BiTiO3 [R-3] by PBE+D3(BJ) → cell volume per atom 13.5 Å3/atom
NbW6 [Fmmm] by PBEsol → cell volume per atom 15.9 Å3/atom
Al2AgNi [R3m] by PET-OMat-S (machine-learned potential) (remark: without LO-TO splitting) → top zone-centre optical mode 345 1/cm
Mn2SrO4 [C2/c], uniaxially strained by +1.5% along [100] by PBE → length of lattice vector a 8.625 Å, lattice parameter b 9.830 Å, c-axis lattice parameter 6.057 Å, D_calc 4.864 g/cm^3, average nearest-neighbor distance ⟨d_NN⟩ 1.983 Å, minimum distance from Mn to its nearest neighbors 1.886 Å
ordered Mg0.5Zn0.5O [R-3m], uniaxially strained by +1.2% along [0001] by PBE (remark: without LO-TO splitting) → top zone-centre optical mode 517 1/cm
Li2Cs2SiO4 [P-1], (100) plane strained biaxially by -3.6%, remaining dimensions unchanged by PBE (remark: doubtful) → harmonic average of the effective mass of holes over crystal directions 3.572 mₑ, strain energy 14.56 meV atom⁻¹
fluorite-type CoSi2 [Fm-3m], -3% biaxial strain parallel to (001) by SevenNet-0 (machine-learned potential) → strain energy 2.341 meV atom⁻¹, average in-plane stress (tensile positive) -1.103 GPa
beta-HfMo2O8 [C2/c], -2% biaxial strain in the (001) plane by PBEsol → maximum first-shell O–neighbour separation r_max 2.408 Å, out-of-plane strain normal to (001) 1.511 %